Computed values

| formula | case | functional | remark | result |
|---|---|---|---|---|
| Zr-substituted α-Ga$_2$O$_3$ (R-3c) ([Zr] = 1.3×10²¹ cm⁻³, 3.12% of Ga sites) | neutral dopants arranged periodically, fixed undoped r2SCAN cell, without spin-orbit interaction | DFT-r2SCAN | the same calculation in HSE06 missed its lab check | calculated ΔE$_g$ (undoped host, same electron density, jellium background) -0.018 eV; electron optical mass in the jellium-doped pure host at equal carrier density 0.437 m0; unscreened plasma frequency of the undoped host with the same number of electrons in a jellium background 2.02 eV |
| GaAlAs$_2$ (P-4m2) containing 1.4×10²¹ Se atoms/cm³ in place of 6.25% of the As atoms | ordered alloy, periodically repeated neutral dopants, lattice constants fixed at the undoped r2SCAN values, no SOC | TASK on r2SCAN geometries | the same calculation in HSE06 missed its lab check | calculated ΔE$_g$ (undoped host, same electron density, jellium background) -0.034 eV |
| S-substituted 3C-SiC (F-43m, 1.56% of the Si sublattice, dopant concentration 7.6×10²⁰ cm⁻³) | without spin-orbit coupling, r2SCAN cell size and shape kept as before doping, periodically spaced neutral dopants, local point group -43m | HSE06 on r2SCAN geometries | this method missed its lab check; another form is close in energy, and other methods may prefer it | calculated ΔE$_g$ (undoped host, same electron density, jellium background) -0.058 eV; electron optical mass in the jellium-doped pure host at equal carrier density 0.357 m0; unscreened plasma frequency of the undoped host with the same number of electrons in a jellium background 2.41 eV |
| Te-site-doped ZnTe (F-43m) with 5.6×10²⁰ I atoms per cm³ (3.12% of that sublattice) | regular array of uncharged dopant atoms, r2SCAN+rVV10-optimized cell of the undoped host, spin-orbit effects omitted | LAK on r2SCAN geometries | the same calculation in HSE06 missed its lab check | calculated ΔE$_g$ (undoped host, same electron density, jellium background) -0.006 eV |
| Ge-site-doped SiGe (F-43m) with 7.3×10²⁰ V atoms per cm³ (3.12% of that sublattice) | ordered alloy, periodically repeated neutral dopants, lattice constants fixed at the undoped r2SCAN values, no SOC | TASK on r2SCAN geometries | the same calculation in HSE06 missed its lab check | calculated change in E$_g$ on adding as many holes to the undoped host in jellium 0.018 eV; optical effective mass of the undoped host with the same number of holes in a jellium background 0.294 m0; unscreened plasma energy of the undoped host at the same hole concentration with a jellium background 1.85 eV |
| Ge (Fd-3m) doped with 1.56 at.% substitutional V (6.8×10²⁰ cm⁻³) | periodically doped with neutral impurities, r2SCAN cell parameters from before doping, excluding SOC, CB edge read at the L point | DFT-r2SCAN | the same calculation in HSE06 missed its lab check; the band edge that is followed isn't the host's outermost in this method | calculated change in E$_g$ on adding as many holes to the undoped host in jellium 0.008 eV |
| Te-site-doped ZnTe (F-43m) with 2.8×10²⁰ P atoms per cm³ (1.56% of that sublattice) | regular array of uncharged dopant atoms, r2SCAN+rVV10-optimized cell of the undoped host, spin-orbit effects omitted | DFT-r2SCAN | the same calculation in HSE06 missed its lab check | calculated change in E$_g$ on adding as many holes to the undoped host in jellium 0.005 eV; absorption-edge upshift ΔE (undoped host + jellium, same hole concentration p) 0.203 eV; optical effective mass of the undoped host with the same number of holes in a jellium background 0.510 m0; unscreened plasma energy of the undoped host at the same hole concentration with a jellium background 0.867 eV |
| ZnO (P63mc) with Tl on 6.25% of the Zn sites (2.6×10²¹ cm⁻³) | periodic array of neutral dopants, at the undoped r2SCAN lattice, no spin-orbit coupling | LAK on r2SCAN geometries | the same calculation in HSE06 missed its lab check | calculated ΔE$_g$ (undoped host, same electron density, jellium background) -0.026 eV; blue shift of the absorption edge of the undoped host at the same electron concentration in jellium 1.948 eV; electron optical mass in the jellium-doped pure host at equal carrier density 0.579 m0; unscreened plasma frequency of the undoped host with the same number of electrons in a jellium background 2.51 eV |